formula, space group, system, functional, average volume per atom [Å^3/atom]
orthorhombic Cd2HgTe3, Imm2, -, r2SCAN, 35.4
tetragonal AlGaNi2S5, P4/nmm, -, r2SCAN+rVV10, 18.6
monoclinic CuBa4N3, C2/m, -, r2SCAN, 27.6
Y3ThSbO5, Imm2, -, r2SCAN, 17.7
FeP3N6, I-42d, -, r2SCAN+rVV10, 10.8
tetragonal HfSc2Si, I4_1, -, r2SCAN, 20.8
Ba4CuInBi4, Cm, -, r2SCAN, 40.0
orthorhombic ReBa2CO3, Immm, -, r2SCAN, 15.7
monoclinic Pd2O3, P2/m, spin-paired calculation, r2SCAN, 11.3
orthorhombic HfGa2O5, Cmc2_1, -, r2SCAN, 11.9
monoclinic Pt3MoP5, P2_1/c, -, r2SCAN+rVV10, 15.3
Sc2GaB2, Pmmm, -, r2SCAN, 13.4